Calculated properties

[DFT (r2SCAN)] LiSc3Ga2H4 in P4/mmm: density = 3.89 g/cm³, energy above competing phases = 24 meV/atom, cohesive energy = 3.52 eV/atom, states at Fermi level = 0.31 per eV per atom
[DFT (r2SCAN)] cubic CsRbSrSi4 in P2_13: density = 3.06 g/cm³, energy above competing phases = 30 meV/atom, cohesive energy = 3.36 eV/atom
[r2SCAN+rVV10] SrI2Br4 in I41/a: density = 4.45 g/cm³, energy above competing phases = 77 meV/atom, cohesive energy = 2.54 eV/atom
[DFT (r2SCAN)] tetragonal YCo4Ga8 in I4/mmm: density = 7.94 g/cm³, energy above competing phases = 45 meV/atom, cohesive energy = 3.81 eV/atom, states at Fermi level = 0.46 per eV per atom
[r2SCAN+rVV10] monoclinic In2CrTe6 in P2_1/c: density = 6.17 g/cm³, cohesive energy = 2.99 eV/atom
[DFT (r2SCAN)] Cr7Ge in C2/m: density = 6.75 g/cm³, energy above competing phases = 24 meV/atom, cohesive energy = 3.52 eV/atom, states at Fermi level = 0.43 per eV per atom
[DFT (r2SCAN)] CaY4Co4RuC5 in P42/m: density = 5.59 g/cm³, energy above competing phases = 62 meV/atom, cohesive energy = 5.73 eV/atom, states at Fermi level = 0.37 per eV per atom
[r2SCAN+rVV10] orthorhombic Rh5As2 in Cmcm: density = 10.51 g/cm³, energy above competing phases = 28 meV/atom, cohesive energy = 5.45 eV/atom, states at Fermi level = 0.53 per eV per atom
[DFT (r2SCAN)] orthorhombic Ti3B2 in Cmmm: density = 4.58 g/cm³, energy above competing phases = 56 meV/atom, cohesive energy = 5.95 eV/atom, states at Fermi level = 0.74 per eV per atom
[r2SCAN+rVV10] triclinic CuMnOSe in P-1: density = 5.56 g/cm³, energy above competing phases = 68 meV/atom, cohesive energy = 4.35 eV/atom, states at Fermi level = 0.28 per eV per atom
[r2SCAN+U] Y2O3 in Pnma, no spin: density = 5.32 g/cm³ [experiment: Y2O3 (cubic, Ia-3): density 5.03 g/cm³ (theoretical density)]
[r2SCAN+U] monoclinic ZnVO3 in C2/c: density = 5.06 g/cm³, energy above competing phases = 29 meV/atom
[DFT (r2SCAN)] LaYCo2C2 in P42/mcm: density = 6.23 g/cm³, energy above competing phases = 36 meV/atom, cohesive energy = 5.72 eV/atom, states at Fermi level = 0.34 per eV per atom
[r2SCAN+rVV10] orthorhombic Fe2ZrS7 in Pmn2_1: density = 3.82 g/cm³, energy above competing phases = 212 meV/atom, cohesive energy = 4.44 eV/atom
[rev-vdW-DF2] trigonal ZrTi2S6 in P-31m: density = 3.49 g/cm³
[DFT (r2SCAN)] rhombohedral GaAlO3 in R-3: density = 5.30 g/cm³, energy above competing phases = 13 meV/atom, cohesive energy = 5.68 eV/atom
[DFT (r2SCAN)] tetragonal BiTi11N11 in I4/mmm: density = 6.06 g/cm³, energy above competing phases = 38 meV/atom, cohesive energy = 6.45 eV/atom, states at Fermi level = 0.40 per eV per atom
[r2SCAN+U] Mn2Sc2SiF6 in Fd-3m: density = 3.21 g/cm³, energy above competing phases = 334 meV/atom
[r2SCAN+rVV10] monoclinic Al2RhSe5 in P2_1/m: density = 4.76 g/cm³, energy above competing phases = 33 meV/atom, cohesive energy = 4.14 eV/atom, states at Fermi level = 0.13 per eV per atom
[r2SCAN+rVV10] monoclinic Ga3S7 in Cc: density = 3.18 g/cm³, energy above competing phases = 71 meV/atom, cohesive energy = 3.60 eV/atom
[r2SCAN+rVV10] rhombohedral ruthenium(VI) oxide (RuO3) in R-3c: density = 5.78 g/cm³, cohesive energy = 4.62 eV/atom, states at Fermi level = 0.406 per eV per atom
[DFT (r2SCAN)] CdFe2Te4 in P21: density = 5.43 g/cm³, energy above competing phases = 87 meV/atom, cohesive energy = 2.93 eV/atom
[DFT (r2SCAN)] monoclinic Cr6C in P2_1/m: density = 6.23 g/cm³, energy above competing phases = 64 meV/atom, cohesive energy = 4.01 eV/atom, states at Fermi level = 0.10 per eV per atom
[r2SCAN+rVV10] monoclinic NbNi3Se5 in C2/m: density = 7.00 g/cm³, energy above competing phases = 56 meV/atom, cohesive energy = 4.42 eV/atom, states at Fermi level = 0.46 per eV per atom
[r2SCAN+U] orthorhombic Mn3F8 in Cmmm: density = 3.32 g/cm³, energy above competing phases = 20 meV/atom, states at Fermi level = 0.13 per eV per atom
[r2SCAN+rVV10] tetragonal Fr4Sr3CaBi4 in P-42m: density = 5.75 g/cm³, energy above competing phases = 4 meV/atom
[DFT (r2SCAN)] tetragonal Mg7B in I4/mmm: density = 1.80 g/cm³, energy above competing phases = 238 meV/atom, cohesive energy = 2.07 eV/atom, states at Fermi level = 0.39 per eV per atom
[DFT (r2SCAN)] triclinic Y2TaO5 in P-1: density = 6.41 g/cm³, cohesive energy = 7.20 eV/atom
[r2SCAN+U] monoclinic NaLi2Ni(CO3)(PO4) in P2_1: density = 3.09 g/cm³, energy above competing phases = 34 meV/atom
[r2SCAN+U+rVV10] BiTi2O5 in P4/mmm: density = 5.57 g/cm³, energy above competing phases = 270 meV/atom, states at Fermi level = 0.41 per eV per atom
[DFT (r2SCAN)] monoclinic InGa3O6 in Cm: density = 6.12 g/cm³, energy above competing phases = 23 meV/atom, cohesive energy = 4.80 eV/atom
[DFT (r2SCAN)] monoclinic TaSiN3 in Pc: density = 7.10 g/cm³, energy above competing phases = 100 meV/atom, cohesive energy = 6.58 eV/atom